Simulation summary

With RPBE on rescaled PBEsol geometries, we obtain for a foreign W atom on the (111) crystal face of Cu [Fm-3m] (W adsorbed against a close-packed step (type B, triangular microfacet), adatom spacing 7.6 Å along the step, unreconstructed vicinal (332) with 11.7 Å terraces) a magnetic moment of W of 2.0 μB.